According to MACE-MPA-0 (machine-learned potential), LaNiP [I4$_{1}$md] has a K$_{0}$ of 104 GPa.

At the GGA-PBEsol level, BaSrZn$_{2}$SiGa [P3m1] shows a K$_{0}$ of 45 GPa.